DFT results

| formula | space group | system | method | remark | formation energy [eV] |
|---|---|---|---|---|---|
| CdZn$_{3}$S$_{3}$Se | No. 25 | neutral S-site vacancy (site 2 of 3), 32-atom supercell, referenced to the pure elements | HSE06 | doubtful: it includes the strain energy of another functional's geometry | 2.95 |
| Sc$_{6}$Au$_{5}$Ga | No. 12 | neutral Au-site vacancy (12-fold site), 36-atom supercell, referenced to the pure elements | HSE06 | doubtful: it includes the strain energy of another functional's geometry | 2.12 |
| Ti2Nb3Ta2C7 | Cm | neutral Ta-on-Ti antisite (site 2 of 2), 42-atom cell, from the pure elements | vdW-DF-cx | doubtful: it includes the strain energy of another functional's geometry | 0.60 |
| Y$_{2}$Ru$_{3}$CoSi$_{4}$ | No. 115 | neutral Ru-site vacancy (site 2 of 3), 30-atom supercell, referenced to the pure elements | PBEsol | - | 2.40 |
| lithium tetrahydroborate phase III | - | neutral Cu at an interstitial site, 48-atom supercell, referenced to the pure elements | r2SCAN | doubtful: it includes the strain energy of another functional's geometry | 2.95 |
| HfZr2TiN4 | P3m1 | neutral N vacancy (next to 2 N, 3 Ti and 3 Zr), 32-atom cell, from the pure elements | optB88-vdW | doubtful: it includes the strain energy of another functional's geometry | 3.47 |
| La9AlSn2 | P4/mmm | neutral La vacancy (site 2 of 4), 24-atom cell, from the pure elements | PET-OMAD-S (machine-learned potential) | - | 1.19 |
| Na$_{2}$ScAgF$_{6}$ | No. 146 | neutral F self-interstitial, 30-atom supercell, referenced to the pure elements | r2SCAN | - | -1.01 |
| Zr$_{3}$SnTe$_{8}$ | No. 186 | neutral Zr self-interstitial, 24-atom supercell, referenced to the pure elements | PBEsol | - | -2.80 |
| La$_{3}$TiAl$_{2}$O$_{9}$ | No. 65 | neutral La-site vacancy (site 2 of 2), 30-atom supercell, referenced to the pure elements | HSE06 | doubtful: it includes the strain energy of another functional's geometry | 6.09 |
| Al7P5As2 | R3m | neutral Al interstitial, 56-atom cell, from the pure elements | LAK | doubtful: it includes the strain energy of another functional's geometry | 4.91 |
| Zr$_{4}$InC$_{2}$Se | No. 187 | neutral In-site vacancy, 32-atom supercell, referenced to the pure elements | TM | doubtful: it includes the strain energy of another functional's geometry | 3.14 |
| Ta$_{2}$MoSe$_{4}$Te$_{2}$ | No. 156 | neutral Ta-on-Mo antisite, 36-atom supercell, referenced to the pure elements | r2SCAN | doubtful: it includes the strain energy of another functional's geometry | -0.08 |
| La$_{4}$Pt$_{3}$Au | No. 25 | neutral Au-on-La antisite (next to 7 Pt), 32-atom supercell, referenced to the pure elements | PBEsol | doubtful | 1.71 |
| MgWPd$_{6}$ | No. 123 | neutral Pd-on-W antisite, 32-atom supercell, referenced to the pure elements | r2SCAN-L | doubtful: it includes the strain energy of another functional's geometry | -0.26 |
| K$_{2}$Cd$_{3}$SnP$_{4}$ | No. 1 | neutral Cu at an interstitial site, 30-atom supercell, referenced to the pure elements | PBEsol | - | 0.88 |
| Ca$_{2}$VO$_{3}$ | No. 71 | neutral Ca-site vacancy, 36-atom supercell, referenced to the pure elements | r2SCAN+D3(BJ) | - | 3.47 |
| HfZrS$_{3}$Te | No. 10 | neutral Hf self-interstitial, 24-atom supercell, referenced to the pure elements | SOGGA | doubtful: it includes the strain energy of another functional's geometry | -1.65 |
| La$_{2}$Ni$_{4}$AgP$_{3}$ | No. 115 | neutral Ni-site vacancy (site 1 of 3), 30-atom supercell, referenced to the pure elements | BEEF-vdW | doubtful: it includes the strain energy of another functional's geometry | 0.70 |
| ZrNbCN | P3m1 | neutral N interstitial, 36-atom cell, from the pure elements | PET-MAD-S 1.6 (machine-learned potential) | - | 2.90 |
| Mo$_{2}$Ru$_{3}$Si$_{3}$Ge$_{2}$ | No. 10 | neutral Si-site vacancy (next to 2 Ge, 4 Mo, 4 Ru and 4 Si), 30-atom supercell, referenced to the pure elements | PBEsol | - | 2.26 |
| UCo2Si2 | Fmmm | neutral U vacancy, 30-atom cell, from the pure elements | r2SCAN | doubtful | 4.71 |
| NiCuC$_{4}$N$_{4}$ | - | neutral C-on-N antisite in a sheet, 20-atom supercell, referenced to the pure elements | MACE-MPA-0 (machine-learned potential) | - | 2.92 |
| Cs$_{2}$OsCl$_{4}$Br$_{2}$ | No. 139 | neutral Os-site vacancy, 36-atom supercell, referenced to the pure elements | AM05 | doubtful: it includes the strain energy of another functional's geometry | 4.02 |
| Ba$_{4}$ScBi$_{3}$O$_{12}$ | No. 229 | neutral Sc-on-Bi antisite, 40-atom supercell, referenced to the pure elements | r2SCAN | - | -6.95 |
| Mg$_{2}$ZrSnO$_{6}$ | No. 146 | neutral Mg-site vacancy (site 1 of 2), 40-atom supercell, referenced to the pure elements | LAK | doubtful: it includes the strain energy of another functional's geometry | 9.47 |
| cubic cadmium peroxide | - | neutral O-site vacancy, 24-atom supercell, Cd-rich conditions | HSE06 | doubtful: it includes the strain energy of another functional's geometry | -0.27 |
| In$_{5}$GaAs$_{4}$Sb$_{2}$ | No. 25 | neutral As-site vacancy (site 2 of 4), 24-atom supercell, referenced to the pure elements | PBEsol+D3(BJ) | doubtful: it includes the strain energy of another functional's geometry | 2.60 |
| AgCu4F8 | C2/m | neutral F vacancy (site 2 of 3), 26-atom cell, from the pure elements | SevenNet-l3i5 (machine-learned potential) | doubtful: it relaxed to a cell whose proportions differ from the given one's by over 8% | 2.79 |
| MgCdTe$_{2}$ | No. 12 | neutral Mg-on-Cd antisite, 48-atom supercell, referenced to the pure elements | HSE06 | doubtful: it includes the strain energy of another functional's geometry | -1.18 |
| Co$_{7}$Al | No. 225 | neutral Al-on-Co antisite (next to 12 Co), 32-atom supercell, Al-rich conditions | PBEsol | - | -1.03 |
| WMo$_{3}$S$_{4}$Te$_{4}$ | No. 25 | neutral S-site vacancy (next to 3 Mo), 24-atom supercell, referenced to the pure elements | r2SCAN+rVV10 | - | 3.40 |